{"formula": "diamond cubic Si", "sg": "Fd-3m", "case": "Cd on Si's site, charge +1, spin 3/2, about Td symmetry, nucleus: Si with 4 Si at 2.35 to 2.36 Å, 9.73 Å from the atom with the most spin, mean of 12 alike", "xc": "DD-PBE0 on HSE06 geometries", "∫(ρ↑ − ρ↓) dV over the atom's Voronoi cell [electrons]": 0.011}
{"formula": "4H-SiC", "sg": "P63mc", "case": "Al on Si's site next to interstitial H, 4H polytype, charge -1, spin 1/2, on the quasi-cubic site of Si, about Cs symmetry, nucleus: Si with 4 C at 1.87 to 1.91 Å and 1 H at 1.94 Å, 1.94 Å from the atom with the most spin, mean of 2 alike", "xc": "HSE06 hybrid DFT", "remark": "this charge is never the stable one", "∫(ρ↑ − ρ↓) dV over the atom's Voronoi cell [electrons]": 0.015, "PAW-sphere s spin population of the atom [electrons]": 0.003, "PAW-sphere p spin population of the atom [electrons]": -0.004, "d-orbital spin population in the atom's PAW sphere [electrons]": 0.013}
{"formula": "monoclinic HfO2", "case": "F–C defect pair (F_i–C_O), charge 0, spin 1/2, on the O site with 3 Hf at a mean 2.08 Å, about C1 symmetry, nucleus: C with 1 O at 1.44 Å and 3 Hf at 2.21 to 2.53 Å, part of the defect and with the most spin", "xc": "r2SCAN on HSE06 geometries", "remark": "a lower, rearranged state exists", "∫(ρ↑ − ρ↓) dV over the atom's Voronoi cell [electrons]": 0.678}
{"formula": "β-Si3N4", "case": "interstitial C atom (C_i), charge +1, spin 1/2, about C1 symmetry, nucleus: Si with 4 N at 1.71 to 1.89 Å, 2.74 Å from the atom with the most spin", "xc": "HSE06 hybrid DFT", "∫(ρ↑ − ρ↓) dV over the atom's Voronoi cell [electrons]": 0.021, "PAW-sphere s spin population of the atom [electrons]": 0.006, "PAW-sphere p spin population of the atom [electrons]": 0.007, "d-orbital spin population in the atom's PAW sphere [electrons]": 0.003}